Calculated properties

crystal, symmetry, functional, bulk modulus [GPa]
La2Cu2AsO2Te, P4mm, r2SCAN, 75
Ca5Al2Bi6, Pbam, r2SCAN+rVV10, 38
Sc4CoCu3, "P4/mmm, tetragonal", r2SCAN, 96
YAg8Zn4, "I4/mmm, tetragonal", r2SCAN, 100
Y5Co2O12, "P1, triclinic", r2SCAN+U, 167
Sr2Mg6Ga3, "P-62m, hexagonal", r2SCAN, 37
Zr2Nb2C3, "C2/m, monoclinic", r2SCAN, 206
BaBi4O6Cl2, "I4/mmm, tetragonal", r2SCAN+rVV10, 54
ErHP4O12, "P21/c, monoclinic", r2SCAN, 39
weberite-type Na2Te2O7, -, r2SCAN, 112
Nb2Co3Ru3, "Pmmm, orthorhombic", r2SCAN, 218
Ti8C4N3, "C2/m, monoclinic", r2SCAN, 250